Calculated properties

Calculations on the intermediate in the aqueous cleavage of the Ge-Si bond of GeH(SiH3)(OH)-SiH3 (a cluster model of SiGe) by NH2O⁻ (3 further explicit waters, etchant at 1 mol/L, direct path with no adduct; at this point: with the bond broken and a new group on the center) with B3LYP-D4/C-PCM yield an interatomic distance r(Ge-Si) for the bond to the departing group of 4.255 angstrom.
With B3LYP-D4/C-PCM, we obtain for intermediate IM2 in the Ge-Si bond-breaking reaction of OH⁻(aq) with the SiGe model cluster GeH(SiH3)F-SiH3 (3 further explicit waters, etchant at 1 mol/L, associative path; at this point: with the bond broken and a new group on the center) an interatomic distance r(Ge-Si) for the bond to the departing group of 4.166 angstrom, a Ge–O distance to the incoming group of 1.795 angstrom and an angle between the newly formed bond and the leaving-group bond of 49 °.
With ωB97X-D3(BJ), we obtain for the gas-phase silylation GeH4 + Si2Cl6 → GeH3SiCl3 + SiHCl3 a d(Ge–Si) of the new bond in the first product of 2.35 angstrom, a Mayer bond order between the newly bonded Ge and Si atoms in the first product of 0.97, a first product's Hirshfeld charge on germanium of 0.19 e, a newly formed Si–H bond distance in product 2 of 1.47 angstrom, a Mayer bond index for the Si-H bond formed in the second product of 0.94 and a net charge on Si in the second product from Hirshfeld population analysis of 0.35 e.
With B3LYP-D4/C-PCM, we obtain for TS2 for Ge–Si bond cleavage in Ge(SiH3)(OH)2-SiH3 (SiGe cluster model) by aqueous OH⁻ (6 further explicit waters, etchant at 1 mol/L, associative path; at this point: Ge-Si breaks) an interatomic distance r(Ge-Si) for the bond to the departing group of 3.624 angstrom and an imaginary frequency magnitude of 49 1/cm.